{"compound": "Fe5 adsorbed on single-layer 1T-PtSe₂", "method": "r2SCAN+rVV10", "remark": "this method missed its lab check; reactions weren't searched for, so a lower one may exist", "ΔE (surface-bond-breaking vs lowest-energy intact configuration) [eV]": -6.59}